Simulation summary

formula & space group & system & theory & remark & result \\
\hline
monoclinic HfO$_2$ & P2$_1$/c & $\mathrm{P_{O}}$, on the O site with 3 Hf neighbours at a mean 2.08 Å, net spin 1 μB at charge +2 and 0 μB at charge +1, in a metastable form at charge +1 & HISS & it has rearranged away from the named sites; one charge is never the lowest (negative U); such values missed their lab check & free-to-bound emission linewidth at 0 K (electron capture in charge state +2) 0.52 eV \\
α-GaN & - & $\mathrm{Ir_{i}}$, net spin 0 μB at charge +1 and 1 μB at charge 0 & HSE06 & a lower electronic state was found; such values missed their lab check & 0 K emission peak width (FWHM) for capture of a VBM hole by the 0 charge state 0.31 eV \\
β-Si3N4 & P63/m & P on N's site, on the N site with 3 Si neighbours at a mean 1.74 Å, net spin 1 μB at charge -1 and 0 μB at charge -2, in a metastable form at charge -2 & HISS & one charge is never the lowest (negative U); such values missed their lab check & 0 K emission peak width (FWHM) for capture of a VBM hole by the -2 charge state 0.81 eV \\
4H-SiC & P63mc & F on C's site, on the quasi-cubic site of C, net spin 0 μB at charge +3 and 1 μB at charge +2, in a metastable form at charge +3 & DD-r²SCAN & one charge is never the lowest (negative U); such values missed their lab check & free-to-bound emission linewidth at 0 K (electron capture in charge state +3) 0.28 eV \\
c-Si & - & ($\mathrm{N_{Si}}$ + $\mathrm{V_{Si}}$) complex, net spin 0 μB at charge +1 and 1 μB at charge 0 & HSE06 & such values missed their lab check & free-to-bound emission linewidth at 0 K (electron capture in charge state +1) 0.13 eV \\
monoclinic O$_2$Zr & P2$_1$/c & $\mathrm{S_{O}}$, on the O site with 3 Zr neighbours at a mean 2.09 Å, net spin 0 μB at charge +6 and 1 μB at charge +5, in a metastable form at charge +5 & r²SCAN & it has rearranged away from the named sites; one charge is never the lowest (negative U); an unsure charge correction; the host also self-traps holes; such values missed their lab check & 0 K emission peak width (FWHM) for capture of a VBM hole by the +5 charge state 0.53 eV \\